DFT results

near-interface oxygen vacancy in a-Al2O3/a-InGa3Zn2O8, 1.2 Å into the amorphous Al2O3 from interface 1, total charge +2, reaction: H in the O vacancy + H on a nearby anion → the vacancy + H2
functional: HSE06 + transition-state theory with a kT/h prefactor
remark: one path at one site in one model; may include a change elsewhere in the stack; not checked against measurements
decadic logarithm of the forward rate constant in 1/s, corrected for zero-point energy, at 125 °C: -6.4
decadic logarithm of the forward rate constant in 1/s, corrected for zero-point energy, at 400 °C: 1.7
log10 of the backward rate constant in s⁻¹, including ZPE correction, at 125 °C: 6.5
log10 of the backward rate constant in s⁻¹, including ZPE correction, at 400 °C: 9.4

Si dangling bond back-bonded to two O atoms and one Si atom near the SiO2/Si0.75Ge0.25(110) interface (Si0.75Ge0.25 strained to Si), 1.4 Å into the amorphous SiO2 from interface 1, total charge 0, reaction: Si-H → H in one of that atom's back bonds
functional: RPBE + transition-state theory with a kT/h prefactor
remark: one path at one site in one model; the bonds that change differ from those named; a lower spin state wasn't relaxed; the same calculation in HSE06 missed its lab check
decadic logarithm of the forward rate constant in 1/s, corrected for zero-point energy, at 125 °C: -17.9
decadic logarithm of the forward rate constant in 1/s, corrected for zero-point energy, at 400 °C: -5.1
log10 of the backward rate constant in s⁻¹, including ZPE correction, at 125 °C: 2.0
log10 of the backward rate constant in s⁻¹, including ZPE correction, at 400 °C: 6.7

Si2N2O on (001)-oriented Si, Si dangling bond (backed by three Si, a centre of the Pb family) near the interface, 0.8 Å into the Si from interface 1, total charge 0, reaction: Si-H + H′2 → Si-H′ + HH′
functional: RPBE + transition-state theory with a kT/h prefactor
remark: one path at one site in one model; the same calculation in HSE06 missed its lab check
decadic logarithm of the forward rate constant in 1/s, corrected for zero-point energy, at 125 °C: -15.2
decadic logarithm of the forward rate constant in 1/s, corrected for zero-point energy, at 400 °C: -3.5
log10 of the backward rate constant in s⁻¹, including ZPE correction, at 125 °C: -15.8
log10 of the backward rate constant in s⁻¹, including ZPE correction, at 400 °C: -3.8

a Si dangling bond (backed by three C) near the interface of nitrided SiO2 on the polar faces of 4H-SiC, 0.7 Å into the 4H-SiC from interface 1, the Si face, (0001), of 4H-SiC against nitrided SiO2, total charge 0, reaction: Si• + H2O → Si-OH + H
functional: HSE06 + transition-state theory with a kT/h prefactor
remark: one path at one site in one model; the bonds that change differ from those named; not checked against measurements
decadic logarithm of the forward rate constant in 1/s, corrected for zero-point energy, at 125 °C: 3.3
decadic logarithm of the forward rate constant in 1/s, corrected for zero-point energy, at 400 °C: 7.4
log10 of the backward rate constant in s⁻¹, including ZPE correction, at 125 °C: 2.1
log10 of the backward rate constant in s⁻¹, including ZPE correction, at 400 °C: 6.8

normal Si–Si bond close to the interface between a nitrided SiO2 film and a (001)-oriented Si substrate, 1.2 Å into the Si from interface 1, total charge 0, reaction: Si-Si + H2S → Si-SH + H-Si
functional: RPBE + transition-state theory with a kT/h prefactor
remark: one path at one site in one model; not checked against measurements
decadic logarithm of the forward rate constant in 1/s, corrected for zero-point energy, at 125 °C: -14.4
decadic logarithm of the forward rate constant in 1/s, corrected for zero-point energy, at 400 °C: -3.0
log10 of the backward rate constant in s⁻¹, including ZPE correction, at 125 °C: 1.5
log10 of the backward rate constant in s⁻¹, including ZPE correction, at 400 °C: 6.4

a regular Ga-O bond near the interface of amorphous Al2O3 on amorphous In3GaZn2O8, 0.4 Å into the amorphous Al2O3 from interface 1, total charge 0, reaction: Ga-O + H2O → Ga-OH + H-O
functional: RPBE + transition-state theory with a kT/h prefactor
remark: one path at one site in one model; may include a change elsewhere in the stack; not checked against measurements
decadic logarithm of the forward rate constant in 1/s, corrected for zero-point energy, at 125 °C: 1.3
decadic logarithm of the forward rate constant in 1/s, corrected for zero-point energy, at 400 °C: 6.3

V_O near the Al2O3/Al0.25Ga0.75N(0001) interface, 0.8 Å into the amorphous Al2O3 from interface 1, the Ga face, (0001), of Al0.25Ga0.75N against Al2O3, total charge +1, reaction: H in the O vacancy → the vacancy + H on a nearby anion
functional: HSE06 + transition-state theory with a kT/h prefactor
remark: one path at one site in one model; not checked against measurements
decadic logarithm of the forward rate constant in 1/s, corrected for zero-point energy, at 125 °C: -11.7
decadic logarithm of the forward rate constant in 1/s, corrected for zero-point energy, at 400 °C: -1.4
log10 of the backward rate constant in s⁻¹, including ZPE correction, at 125 °C: 6.2
log10 of the backward rate constant in s⁻¹, including ZPE correction, at 400 °C: 9.2

V_O near the a-SiO2/a-InGaZnO4 interface, model 2, 0.4 Å into the amorphous SiO2 from interface 1, total charge +2, reaction: H in the O vacancy + H on a nearby anion → the vacancy + H2
functional: HSE06 + transition-state theory with a kT/h prefactor
remark: one path at one site in one model; no saddle lies above both ends; not checked against measurements
decadic logarithm of the forward rate constant in 1/s, corrected for zero-point energy, at 125 °C: -9.1
decadic logarithm of the forward rate constant in 1/s, corrected for zero-point energy, at 400 °C: 0.1

N vacancy near the interface of a Si3N4 layer on the polar faces of Al0.25Ga0.75N, 1.5 Å into the amorphous Si3N4 from interface 1, the metal face, (0001), of Al0.25Ga0.75N against Si3N4, total charge +2, reaction: H in the N vacancy → the vacancy + H on a nearby anion
functional: HSE06 + transition-state theory with a kT/h prefactor
remark: one path at one site in one model; not checked against measurements
decadic logarithm of the forward rate constant in 1/s, corrected for zero-point energy, at 125 °C: -5.3
decadic logarithm of the forward rate constant in 1/s, corrected for zero-point energy, at 400 °C: 2.4
log10 of the backward rate constant in s⁻¹, including ZPE correction, at 125 °C: -15.1
log10 of the backward rate constant in s⁻¹, including ZPE correction, at 400 °C: -3.4

Si dangling bond back-bonded to three Si atoms near the Al2O3/Si(001) interface, 0.5 Å into the Si from interface 2, the lower (001) face of Si against Al2O3, total charge 0, reaction: Si• + H2 → Si-H + H
functional: HISS + transition-state theory with a kT/h prefactor
remark: one path at one site in one model; the released atom ends up bonded, not free; the same calculation in HSE06 missed its lab check
decadic logarithm of the forward rate constant in 1/s, corrected for zero-point energy, at 125 °C: 2.0
decadic logarithm of the forward rate constant in 1/s, corrected for zero-point energy, at 400 °C: 6.7
log10 of the backward rate constant in s⁻¹, including ZPE correction, at 125 °C: 2.0
log10 of the backward rate constant in s⁻¹, including ZPE correction, at 400 °C: 6.7

near-interface oxygen vacancy in a-HfO2/a-InGaZnO4, 2.6 Å into the amorphous InGaZnO4 from interface 2, total charge 0, reaction: the O vacancy + H2 → 2 H on its cations
functional: r2SCAN + transition-state theory with a kT/h prefactor
remark: one path at one site in one model; not checked against measurements
decadic logarithm of the forward rate constant in 1/s, corrected for zero-point energy, at 125 °C: 8.0
decadic logarithm of the forward rate constant in 1/s, corrected for zero-point energy, at 400 °C: 10.2
log10 of the backward rate constant in s⁻¹, including ZPE correction, at 125 °C: -0.1
log10 of the backward rate constant in s⁻¹, including ZPE correction, at 400 °C: 5.4

an O vacancy near the interface of HfO2/SiO2 on Si0.75Ge0.25(001) strained to Si, 0.7 Å into the amorphous SiO2 from interface 1, the upper (001) face of Si0.75Ge0.25 against SiO2, total charge +1, reaction: among the atoms of Si-H-Si, a step that breaks Si-H and forms Si-Si and O-H
functional: HSE06 + transition-state theory with a kT/h prefactor
remark: one path at one site in one model; a more direct path may be much lower; not checked against measurements
decadic logarithm of the forward rate constant in 1/s, corrected for zero-point energy, at 125 °C: -15.5
decadic logarithm of the forward rate constant in 1/s, corrected for zero-point energy, at 400 °C: -3.7

Si4O5N2 on (001)-oriented Si, Si dangling bond (backed by three Si, a model of the Pb1 centre) near the interface, 1.0 Å into the Si from interface 2, total charge 0, reaction: Si-H + H′2 → Si-H′ + HH′
functional: HSE06 + transition-state theory with a kT/h prefactor
remark: one path at one site in one model; this method missed its lab check
decadic logarithm of the forward rate constant in 1/s, corrected for zero-point energy, at 125 °C: -27.4
decadic logarithm of the forward rate constant in 1/s, corrected for zero-point energy, at 400 °C: -10.7
log10 of the backward rate constant in s⁻¹, including ZPE correction, at 125 °C: -27.5
log10 of the backward rate constant in s⁻¹, including ZPE correction, at 400 °C: -10.7

In dangling bond (backed by two As and two O) near the interface of Al2O3 on In-terminated InAs(001), 1.0 Å into the InAs from interface 1, the upper cation-terminated (001) face of InAs against Al2O3, total charge 0, reaction: In• + H2 → In-H + H
functional: r2SCAN + transition-state theory with a kT/h prefactor
remark: one path at one site in one model; the released atom ends up bonded, not free; may include a change elsewhere in the stack; a carrier stays in the bands, so the reacting atoms have another charge; not checked against measurements
decadic logarithm of the forward rate constant in 1/s, corrected for zero-point energy, at 125 °C: -8.4
decadic logarithm of the forward rate constant in 1/s, corrected for zero-point energy, at 400 °C: 0.5
log10 of the backward rate constant in s⁻¹, including ZPE correction, at 125 °C: 4.9
log10 of the backward rate constant in s⁻¹, including ZPE correction, at 400 °C: 8.4

a Si dangling bond (backed by two Si and one O) near the interface of HfO2/SiO2 on Si(001), 0.6 Å into the Si from interface 1, the upper (001) face of Si against SiO2, total charge 0, reaction: Si-H + HF → Si-F + H2
functional: r2SCAN+rVV10 + transition-state theory with a kT/h prefactor
remark: one path at one site in one model; not checked against measurements
decadic logarithm of the forward rate constant in 1/s, corrected for zero-point energy, at 125 °C: 4.2
decadic logarithm of the forward rate constant in 1/s, corrected for zero-point energy, at 400 °C: 8.0
log10 of the backward rate constant in s⁻¹, including ZPE correction, at 125 °C: -21.8
log10 of the backward rate constant in s⁻¹, including ZPE correction, at 400 °C: -7.4

Ge dangling bond back-bonded to three Ge atoms near the GeO2/Ge(001) interface, 0.9 Å into the Ge from interface 1, total charge 0, reaction: Ge-H + H′2 → Ge-H′ + HH′
functional: r2SCAN + transition-state theory with a kT/h prefactor
remark: one path at one site in one model; not checked against measurements
decadic logarithm of the forward rate constant in 1/s, corrected for zero-point energy, at 125 °C: -22.5
decadic logarithm of the forward rate constant in 1/s, corrected for zero-point energy, at 400 °C: -7.8
log10 of the backward rate constant in s⁻¹, including ZPE correction, at 125 °C: -23.2
log10 of the backward rate constant in s⁻¹, including ZPE correction, at 400 °C: -8.2

N vacancy near the interface of a Si3N4 layer on the polar faces of GaN, 6.0 Å into the GaN from interface 2, the N face, (000-1), of GaN against Si3N4, total charge +2, reaction: H in the N vacancy → the vacancy + H on a nearby anion
functional: r2SCAN + transition-state theory with a kT/h prefactor
remark: one path at one site in one model; not checked against measurements
decadic logarithm of the forward rate constant in 1/s, corrected for zero-point energy, at 125 °C: -16.2
decadic logarithm of the forward rate constant in 1/s, corrected for zero-point energy, at 400 °C: -4.1

an O vacancy near the interface of orthorhombic Hf0.5Zr0.5O2(100) on amorphous SiO2, 0.7 Å into the orthorhombic Hf0.5Zr0.5O2 from interface 1, total charge +2, reaction: H in the O vacancy + H on a nearby anion → the vacancy + H2
functional: HISS + transition-state theory with a kT/h prefactor
remark: one path at one site in one model; not checked against measurements
decadic logarithm of the forward rate constant in 1/s, corrected for zero-point energy, at 125 °C: -1.5
decadic logarithm of the forward rate constant in 1/s, corrected for zero-point energy, at 400 °C: 4.6
log10 of the backward rate constant in s⁻¹, including ZPE correction, at 125 °C: 9.9
log10 of the backward rate constant in s⁻¹, including ZPE correction, at 400 °C: 11.4

near-interface oxygen vacancy in a-HfO2/a-SiO2, 5.4 Å into the amorphous SiO2 from interface 1, total charge +1, reaction: Si-H-Si → Si-Si + H on a nearby anion
functional: r2SCAN + transition-state theory with a kT/h prefactor
remark: one path at one site in one model; not checked against measurements
decadic logarithm of the forward rate constant in 1/s, corrected for zero-point energy, at 125 °C: -12.4
decadic logarithm of the forward rate constant in 1/s, corrected for zero-point energy, at 400 °C: -1.8
log10 of the backward rate constant in s⁻¹, including ZPE correction, at 125 °C: -13.0
log10 of the backward rate constant in s⁻¹, including ZPE correction, at 400 °C: -2.2

O vacancy near the interface between amorphous Al2O3 and bixbyite In2O3(001), Al2O3 on top, 0.1 Å into the amorphous Al2O3 from interface 1, total charge +1, reaction: H in the O vacancy → the vacancy + H on a nearby anion
functional: HISS + transition-state theory with a kT/h prefactor
remark: one path at one site in one model; not checked against measurements
decadic logarithm of the forward rate constant in 1/s, corrected for zero-point energy, at 125 °C: -0.8
decadic logarithm of the forward rate constant in 1/s, corrected for zero-point energy, at 400 °C: 5.0
log10 of the backward rate constant in s⁻¹, including ZPE correction, at 125 °C: -2.4
log10 of the backward rate constant in s⁻¹, including ZPE correction, at 400 °C: 4.1

O vacancy near the interface of a SiO2 layer on the polar faces of GaN, 6.1 Å into the amorphous SiO2 from interface 1, the Ga face, (0001), of GaN against SiO2, total charge 0, reaction: Si-Si + H2O → Si-OH + H-Si
functional: r2SCAN + transition-state theory with a kT/h prefactor
remark: one path at one site in one model; may include a change elsewhere in the stack; not checked against measurements
decadic logarithm of the forward rate constant in 1/s, corrected for zero-point energy, at 125 °C: 1.4
decadic logarithm of the forward rate constant in 1/s, corrected for zero-point energy, at 400 °C: 6.3
log10 of the backward rate constant in s⁻¹, including ZPE correction, at 125 °C: -32.5
log10 of the backward rate constant in s⁻¹, including ZPE correction, at 400 °C: -13.7

near-interface regular Zn–O bond, a-HfO2 on a-InGaZn4O7, 1.9 Å into the amorphous InGaZn4O7 from interface 2, total charge 0, reaction: Zn-O + H2O → Zn-OH + H-O
functional: r2SCAN + transition-state theory with a kT/h prefactor
remark: one path at one site in one model; not checked against measurements
decadic logarithm of the forward rate constant in 1/s, corrected for zero-point energy, at 125 °C: 2.5
decadic logarithm of the forward rate constant in 1/s, corrected for zero-point energy, at 400 °C: 7.0
log10 of the backward rate constant in s⁻¹, including ZPE correction, at 125 °C: 8.3
log10 of the backward rate constant in s⁻¹, including ZPE correction, at 400 °C: 10.4

near-interface oxygen vacancy in a-HfO2/a-Al2O3, 1.9 Å into the amorphous Al2O3 from interface 1, total charge 0, reaction: the O vacancy + H2 → 2 H on its cations
functional: HSE06 + transition-state theory with a kT/h prefactor
remark: one path at one site in one model; not checked against measurements
decadic logarithm of the forward rate constant in 1/s, corrected for zero-point energy, at 125 °C: 2.3
decadic logarithm of the forward rate constant in 1/s, corrected for zero-point energy, at 400 °C: 6.9
log10 of the backward rate constant in s⁻¹, including ZPE correction, at 125 °C: -11.7
log10 of the backward rate constant in s⁻¹, including ZPE correction, at 400 °C: -1.4

a Ge dangling bond (backed by three Ge) near the interface of SiO2 on Ge(001), 1.1 Å into the Ge from interface 2, total charge 0, reaction: Ge• + H2 → Ge-H + H
functional: HISS + transition-state theory with a kT/h prefactor
remark: one path at one site in one model; not checked against measurements
decadic logarithm of the forward rate constant in 1/s, corrected for zero-point energy, at 125 °C: -3.6
decadic logarithm of the forward rate constant in 1/s, corrected for zero-point energy, at 400 °C: 3.4

O vacancy near the amorphous Al2O3/β-Ga2O3(-201) interface, 1.4 Å into the amorphous Al2O3 from interface 1, total charge +1, reaction: H in the O vacancy → the vacancy + H on a nearby anion
functional: HISS + transition-state theory with a kT/h prefactor
remark: one path at one site in one model; not checked against measurements
decadic logarithm of the forward rate constant in 1/s, corrected for zero-point energy, at 125 °C: -24.9
decadic logarithm of the forward rate constant in 1/s, corrected for zero-point energy, at 400 °C: -9.2

AsGaIn≡As• defect near the interface of Al2O3 on As-ended In0.5Ga0.5As(001), 1.4 Å into the In0.5Ga0.5As from interface 2, the lower As-terminated (001) face of In0.5Ga0.5As against Al2O3, total charge 0, reaction: As• + NH3 → As-NH2 + H
functional: HSE06 + transition-state theory with a kT/h prefactor
remark: one path at one site in one model; the bonds that change differ from those named; the released atom ends up bonded, not free; not checked against measurements
decadic logarithm of the forward rate constant in 1/s, corrected for zero-point energy, at 125 °C: 2.8
decadic logarithm of the forward rate constant in 1/s, corrected for zero-point energy, at 400 °C: 7.2